Simulation summary

Within learned potential, on a structure that it relaxed and DFT didn't, a (101)-oriented LaPdSb2 surface (No. 129) is found to have an adsorption energy of atomic carbon with the structure optimized and evaluated by a machine-learning potential of 3.21 eV, an energy of adsorption of CH3 from a machine-learning force field (MLFF) at the MLFF-relaxed geometry of 0.67 eV and a carbon adsorption energy minus CH3 adsorption energy, relaxed and evaluated with a machine-learning interatomic potential of 2.54 eV.

a (010)-oriented NiPd2Al3 surface (No. 65) was studied in learned potential, on a structure that it relaxed and DFT didn't, where its adsorption energy of atomic carbon with the structure optimized and evaluated by a machine-learning potential equals 3.65 eV, its energy of adsorption of CH3 from a machine-learning force field (MLFF) at the MLFF-relaxed geometry equals 0.91 eV and its carbon adsorption energy minus CH3 adsorption energy, relaxed and evaluated with a machine-learning interatomic potential equals 2.74 eV.

Within learned potential, on a structure that it relaxed and DFT didn't, a (110)-oriented NiZnSb surface (No. 216) is found to have an adsorption energy of atomic carbon with the structure optimized and evaluated by a machine-learning potential of 3.26 eV, an energy of adsorption of CH3 from a machine-learning force field (MLFF) at the MLFF-relaxed geometry of 0.74 eV and a carbon adsorption energy minus CH3 adsorption energy, relaxed and evaluated with a machine-learning interatomic potential of 2.53 eV.

Within learned potential, on a structure that it relaxed and DFT didn't, a (210)-oriented Heusler Ni2MnSb surface is found to have an adsorption energy of atomic carbon with the structure optimized and evaluated by a machine-learning potential of 1.48 eV, an adsorption energy of atomic oxygen with the structure optimized and evaluated by a machine-learning potential of -0.40 eV and a MLIP adsorption energy difference (C minus O) at MLIP-optimized geometries of 1.88 eV.

Within learned potential, on a structure that it relaxed and DFT didn't, a (011)-oriented cobalt monophosphide surface (No. 62) is found to have an adsorption energy of atomic carbon with the structure optimized and evaluated by a machine-learning potential of 3.26 eV, an energy of adsorption of CH3 from a machine-learning force field (MLFF) at the MLFF-relaxed geometry of 0.04 eV and a carbon adsorption energy minus CH3 adsorption energy, relaxed and evaluated with a machine-learning interatomic potential of 3.22 eV.

Within learned potential, on a structure that it relaxed and DFT didn't, the (011) surface of MnP-type IrSi (Pnma) is found to have an adsorption energy of atomic carbon with the structure optimized and evaluated by a machine-learning potential of 3.02 eV, an energy of adsorption of CH3 from a machine-learning force field (MLFF) at the MLFF-relaxed geometry of -0.18 eV and a carbon adsorption energy minus CH3 adsorption energy, relaxed and evaluated with a machine-learning interatomic potential of 3.20 eV.

The (0001) surface of TaIr3Sn5 (P3m1) was studied in PET-MAD, on a structure that it relaxed and DFT didn't, where its adsorption energy of atomic carbon with the structure optimized and evaluated by a machine-learning potential equals 3.77 eV, its adsorption energy of atomic oxygen with the structure optimized and evaluated by a machine-learning potential equals 1.04 eV and its MLIP adsorption energy difference (C minus O) at MLIP-optimized geometries equals 2.72 eV.

a (0001)-oriented TaIrPd2 surface (No. 166) was studied in PET-MAD, on a structure that it relaxed and DFT didn't, where its adsorption energy of atomic carbon with the structure optimized and evaluated by a machine-learning potential equals 3.12 eV, its adsorption energy of atomic oxygen with the structure optimized and evaluated by a machine-learning potential equals -0.87 eV and its MLIP adsorption energy difference (C minus O) at MLIP-optimized geometries equals 3.99 eV.

Within PET-MAD, on a structure that it relaxed and DFT didn't, a (111)-oriented ThRu2B2 surface (No. 70) is found to have an adsorption energy of atomic carbon with the structure optimized and evaluated by a machine-learning potential of 1.79 eV.

Within learned potential, on a structure that it relaxed and DFT didn't, a (001)-oriented LaPd2P2 surface (No. 139) is found to have an adsorption energy of atomic carbon with the structure optimized and evaluated by a machine-learning potential of 3.39 eV, an energy of adsorption of CH3 from a machine-learning force field (MLFF) at the MLFF-relaxed geometry of 1.04 eV and a carbon adsorption energy minus CH3 adsorption energy, relaxed and evaluated with a machine-learning interatomic potential of 2.35 eV.

Within learned potential, on a structure that it relaxed and DFT didn't, a (0001)-oriented Ni3Pd2Sb6 surface (No. 164) is found to have an adsorption energy of atomic carbon with the structure optimized and evaluated by a machine-learning potential of 4.25 eV, an energy of adsorption of CH3 from a machine-learning force field (MLFF) at the MLFF-relaxed geometry of 0.59 eV and a carbon adsorption energy minus CH3 adsorption energy, relaxed and evaluated with a machine-learning interatomic potential of 3.66 eV.

Within learned potential, on a structure that it relaxed and DFT didn't, the (010) surface of SmPdAu2 (Pmn21) is found to have an adsorption energy of atomic carbon with the structure optimized and evaluated by a machine-learning potential of 4.49 eV, an energy of adsorption of CH3 from a machine-learning force field (MLFF) at the MLFF-relaxed geometry of 1.01 eV and a carbon adsorption energy minus CH3 adsorption energy, relaxed and evaluated with a machine-learning interatomic potential of 3.48 eV.

a (001)-oriented ErNiSb2 surface (No. 129) was studied in PET-MAD, on a structure that it relaxed and DFT didn't, where its adsorption energy of atomic carbon with the structure optimized and evaluated by a machine-learning potential equals 3.53 eV, its energy of adsorption of CH3 from a machine-learning force field (MLFF) at the MLFF-relaxed geometry equals 0.53 eV and its carbon adsorption energy minus CH3 adsorption energy, relaxed and evaluated with a machine-learning interatomic potential equals 3.00 eV.

a (0001)-oriented Ni3Sb3Te surface (No. 156) was studied in learned potential, on a structure that it relaxed and DFT didn't, where its adsorption energy of atomic carbon with the structure optimized and evaluated by a machine-learning potential equals 3.98 eV, its energy of adsorption of CH3 from a machine-learning force field (MLFF) at the MLFF-relaxed geometry equals 0.61 eV and its carbon adsorption energy minus CH3 adsorption energy, relaxed and evaluated with a machine-learning interatomic potential equals 3.37 eV.

Within PET-MAD, on a structure that it relaxed and DFT didn't, a (110)-oriented Mo5As4 surface (No. 87) is found to have an adsorption energy of atomic carbon with the structure optimized and evaluated by a machine-learning potential of 1.82 eV, an adsorption energy of atomic oxygen with the structure optimized and evaluated by a machine-learning potential of -0.32 eV and a MLIP adsorption energy difference (C minus O) at MLIP-optimized geometries of 2.14 eV.

a (001)-oriented Pd6InPo surface (No. 123) was studied in PET-MAD, on a structure that it relaxed and DFT didn't, where its adsorption energy of atomic carbon with the structure optimized and evaluated by a machine-learning potential equals 1.37 eV, its energy of adsorption of CO from a machine-learning force field (MLFF) at the MLFF-relaxed geometry equals -1.94 eV and its carbon adsorption energy minus CO adsorption energy, relaxed and evaluated with a machine-learning interatomic potential equals 3.31 eV.

Within PET-MAD, on a structure that it relaxed and DFT didn't, a (0001)-oriented AcAuSb surface (No. 194) is found to have an adsorption energy of atomic carbon with the structure optimized and evaluated by a machine-learning potential of 2.63 eV, an energy of adsorption of CO from a machine-learning force field (MLFF) at the MLFF-relaxed geometry of -1.99 eV and a carbon adsorption energy minus CO adsorption energy, relaxed and evaluated with a machine-learning interatomic potential of 4.62 eV.

Within learned potential, on a structure that it relaxed and DFT didn't, a (112)-oriented LaIrZnSn2 surface (No. 129) is found to have an adsorption energy of atomic carbon with the structure optimized and evaluated by a machine-learning potential of 3.12 eV, an energy of adsorption of CH3 from a machine-learning force field (MLFF) at the MLFF-relaxed geometry of 0.41 eV and a carbon adsorption energy minus CH3 adsorption energy, relaxed and evaluated with a machine-learning interatomic potential of 2.71 eV.

Within learned potential, on a structure that it relaxed and DFT didn't, a (100)-oriented MgPtGa surface (No. 62) is found to have an adsorption energy of atomic carbon with the structure optimized and evaluated by a machine-learning potential of 3.60 eV, an adsorption energy of atomic oxygen with the structure optimized and evaluated by a machine-learning potential of -0.14 eV and a MLIP adsorption energy difference (C minus O) at MLIP-optimized geometries of 3.73 eV.

a (101)-oriented orthorhombic TiNiSi surface was studied in learned potential, on a structure that it relaxed and DFT didn't, where its adsorption energy of atomic carbon with the structure optimized and evaluated by a machine-learning potential equals 1.53 eV, its adsorption energy of atomic oxygen with the structure optimized and evaluated by a machine-learning potential equals -2.22 eV and its MLIP adsorption energy difference (C minus O) at MLIP-optimized geometries equals 3.75 eV.

Within PET-MAD, on a structure that it relaxed and DFT didn't, a (001)-oriented Pd8In2Po surface (No. 123) is found to have an adsorption energy of atomic carbon with the structure optimized and evaluated by a machine-learning potential of 1.80 eV, an energy of adsorption of CO from a machine-learning force field (MLFF) at the MLFF-relaxed geometry of -1.57 eV and a carbon adsorption energy minus CO adsorption energy, relaxed and evaluated with a machine-learning interatomic potential of 3.37 eV.

Within PET-MAD, on a structure that it relaxed and DFT didn't, a (0001)-oriented Sc2Ir3Ga surface (No. 194) is found to have an adsorption energy of atomic carbon with the structure optimized and evaluated by a machine-learning potential of 1.60 eV.

Within PET-MAD, on a structure that it relaxed and DFT didn't, the (11-20) surface of ThZrCu4Sn2 (P-6m2) is found to have an adsorption energy of atomic carbon with the structure optimized and evaluated by a machine-learning potential of 1.24 eV.

a (001)-oriented Pt2InSb surface (No. 59) was studied in PET-MAD, on a structure that it relaxed and DFT didn't, where its adsorption energy of atomic carbon with the structure optimized and evaluated by a machine-learning potential equals 3.78 eV, its energy of adsorption of CH3 from a machine-learning force field (MLFF) at the MLFF-relaxed geometry equals 0.54 eV and its carbon adsorption energy minus CH3 adsorption energy, relaxed and evaluated with a machine-learning interatomic potential equals 3.24 eV.

Within learned potential, on a structure that it relaxed and DFT didn't, the (111) surface of half-Heusler MgNiSb (F-43m) is found to have an adsorption energy of atomic carbon with the structure optimized and evaluated by a machine-learning potential of 3.60 eV, an energy of adsorption of CH3 from a machine-learning force field (MLFF) at the MLFF-relaxed geometry of 0.42 eV and a carbon adsorption energy minus CH3 adsorption energy, relaxed and evaluated with a machine-learning interatomic potential of 3.18 eV.

Within learned potential, on a structure that it relaxed and DFT didn't, the (0001) surface of Ni2PdSb3Te (P3m1) is found to have an adsorption energy of atomic carbon with the structure optimized and evaluated by a machine-learning potential of 4.28 eV, an energy of adsorption of CH3 from a machine-learning force field (MLFF) at the MLFF-relaxed geometry of 0.62 eV and a carbon adsorption energy minus CH3 adsorption energy, relaxed and evaluated with a machine-learning interatomic potential of 3.67 eV.

a (112)-oriented LaPd2GeP surface (No. 123) was studied in learned potential, on a structure that it relaxed and DFT didn't, where its adsorption energy of atomic carbon with the structure optimized and evaluated by a machine-learning potential equals 2.63 eV, its energy of adsorption of CH3 from a machine-learning force field (MLFF) at the MLFF-relaxed geometry equals 0.33 eV and its carbon adsorption energy minus CH3 adsorption energy, relaxed and evaluated with a machine-learning interatomic potential equals 2.30 eV.

Within PET-MAD, on a structure that it relaxed and DFT didn't, a (101)-oriented YRhGa surface (No. 62) is found to have an adsorption energy of atomic carbon with the structure optimized and evaluated by a machine-learning potential of 2.81 eV, an energy of adsorption of CH3 from a machine-learning force field (MLFF) at the MLFF-relaxed geometry of 0.12 eV and a carbon adsorption energy minus CH3 adsorption energy, relaxed and evaluated with a machine-learning interatomic potential of 2.69 eV.

The (110) surface of Rh2CuGa (Fm-3m) was studied in PET-MAD, on a structure that it relaxed and DFT didn't, where its adsorption energy of atomic carbon with the structure optimized and evaluated by a machine-learning potential equals 1.30 eV, its energy of adsorption of CH3 from a machine-learning force field (MLFF) at the MLFF-relaxed geometry equals 0.27 eV and its carbon adsorption energy minus CH3 adsorption energy, relaxed and evaluated with a machine-learning interatomic potential equals 1.03 eV.

Within PET-MAD, on a structure that it relaxed and DFT didn't, the (101) surface of ZrNiSb (Pnma) is found to have an adsorption energy of atomic carbon with the structure optimized and evaluated by a machine-learning potential of 1.28 eV.

The (101) surface of YPtGa (Pnma) was studied in learned potential, on a structure that it relaxed and DFT didn't, where its adsorption energy of atomic carbon with the structure optimized and evaluated by a machine-learning potential equals 2.22 eV, its adsorption energy of atomic oxygen with the structure optimized and evaluated by a machine-learning potential equals -2.09 eV and its MLIP adsorption energy difference (C minus O) at MLIP-optimized geometries equals 4.31 eV.

Within PET-MAD, on a structure that it relaxed and DFT didn't, a (0001)-oriented NiCuSi surface (No. 194) is found to have an adsorption energy of atomic carbon with the structure optimized and evaluated by a machine-learning potential of 3.16 eV, an adsorption energy of atomic oxygen with the structure optimized and evaluated by a machine-learning potential of -0.13 eV and a MLIP adsorption energy difference (C minus O) at MLIP-optimized geometries of 3.29 eV.